Calculated properties

Crystal  System  Method  Remark  Marcus barrier for electron capture in charge state -1 [eV]
sapphire (Al2O3)  Cr_Al defect, net spin 4 μB at charge -1 and 5 μB at charge -2  DFT-HSE06  from an extrapolated curve; such barriers missed their lab check, and real ones can be far lower  0.30